First-principles data

According to r²SCAN, Ba2Mg15Ag2 [R-3m] has a ΔHf of -0.05 eV per atom.
At the r²SCAN level, orthorhombic La2YCuS5 [No. 62] shows a ΔHf of -2.14 eV per atom.
At the r2SCAN+rVV10 level, tetragonal BaMg6Bi4 [No. 139] shows a ΔHf of -0.38 eV per atom.
At the r²SCAN level, monoclinic K3ReCl2F6 [No. 12] shows a ΔHf of -2.47 eV per atom.
At the r²SCAN level, orthorhombic Sr3As4S9 [No. 33] shows a ΔHf of -1.05 eV per atom.
At the r2SCAN+U level, rhombohedral SrPu(BO3)2 [No. 148] shows a ΔHf of -3.14 eV per atom.
At the r²SCAN level, orthorhombic KMoO2F3 [No. 74] shows a ΔHf of -2.67 eV per atom.
According to r2SCAN+rVV10, Ca8Bi3Sb3 [C2] has a ΔHf of -1.11 eV per atom.
According to r2SCAN+rVV10, NbAt2Cl2 [Immm] has a ΔHf of -0.99 eV per atom.
At the r²SCAN level, Li5TlO4 [P42/nmc] shows a ΔHf of -1.72 eV per atom.
At the r²SCAN level, orthorhombic WNiPd [No. 63] shows a ΔHf of -0.02 eV per atom.
At the r²SCAN level, orthorhombic TmFe6Ga6 [No. 71] shows a ΔHf of -0.28 eV per atom.
According to r2SCAN+rVV10, monoclinic Na3AsBr6 [No. 14] has a ΔHf of -1.23 eV per atom.
At the r²SCAN level, tetragonal La2Pd4GeSb3 [No. 115] shows a ΔHf of -0.95 eV per atom.
According to r²SCAN, tetragonal SrEuAg2Te2F2 [No. 99] has a ΔHf of -2.12 eV per atom.
At the r²SCAN level, orthorhombic Y12Co5Ga [No. 71] shows a ΔHf of -0.15 eV per atom.
At the r2SCAN+U level, orthorhombic AgCuRuO4 [No. 74] shows a ΔHf of -0.84 eV per atom.
At the r2SCAN+rVV10 level, monoclinic Ba2CuAgN [No. 11] shows a ΔHf of -0.34 eV per atom.
According to r2SCAN+U, triclinic CaZnMn(AsO4)2(OH)·H2O [No. 1] has a ΔHf of -1.79 eV per atom.
At the r²SCAN level, rhombohedral HgIn [No. 166] shows a ΔHf of -0.02 eV per atom.
At the r2SCAN+U level, Co2O(AsO4) [Pnnm] shows a ΔHf of -1.31 eV per atom.
At the r²SCAN level, monoclinic Sc4BiSb2As [No. 10] shows a ΔHf of -1.13 eV per atom.
At the r²SCAN level, hexagonal Pt2AsTe [No. 187] shows a ΔHf of -0.18 eV per atom.
At the r²SCAN level, tetragonal BaTa5O8 [No. 83] shows a ΔHf of -2.75 eV per atom.
According to r2SCAN+U, orthorhombic Mg14NiCrO16 [No. 47] has a ΔHf of -2.84 eV per atom.
According to r2SCAN+rVV10, orthorhombic SrAl4Te7 [No. 31] has a ΔHf of -0.74 eV per atom.
According to r²SCAN, orthorhombic La2PuS5 [No. 62] has a ΔHf of -2.30 eV per atom.
At the r2SCAN+rVV10 level, triclinic C5H11Cl2O3V [No. 2] shows a ΔHf of -0.64 eV per atom.
At the r²SCAN level, orthorhombic Pt5AuZn6 [No. 65] shows a ΔHf of -0.56 eV per atom.
According to r2SCAN+U, orthorhombic Cs2BaNpO5 [No. 71] has a ΔHf of -2.69 eV per atom.
At the r²SCAN level, YCuSe2 [Pnma] shows a ΔHf of -1.42 eV per atom.
According to r2SCAN+rVV10, orthorhombic TlCe2S6 [No. 71] has a ΔHf of -1.50 eV per atom.